GaAsSiS (P3m1) was studied in r2SCAN+D3(BJ), where its average volume per atom equals 22 A^3/atom.
Sn2Pb3Se6 (C2) (on the lattice of Sn2Ge3Se6) was studied in hybrid DFT (HSE06), where its calculated energy band gap equals 0.0 eV.
TiTeSe4 (C2/m) (on the lattice of ZrTeSe4) was studied in r2SCAN+D3(BJ), where its lowest q = 0 optical phonon frequency ν_opt (minus sign if imaginary) equals -40.07 cm^-1.
Within DFT (r2SCAN), MnCoNiCd (F-43m) is found to have an average volume per atom of 14 A^3/atom.
Within HISS, Sn4PbGeSi2 (Cm) is found to have a density of states within about 0.4 eV of the Fermi energy of 0.045 states/eV per atom.
Within PET-MAD-S 1.6 (machine-learned potential), Mg2Y2ZnAu3 (I4mm) (remark: without LO-TO splitting) is found to have a maximum zone-center phonon frequency (no LO-TO splitting) of 235 cm^-1.
Within DFT (PBEsol), Mg2AuGa3 (Pmm2) is found to have a formation enthalpy of -0.3 eV/atom.
CaBiAsO6 (P312) (+1% biaxial strain in the (11-20) plane) was studied in DFT (PBEsol), where its average volume per atom equals 13 A^3/atom.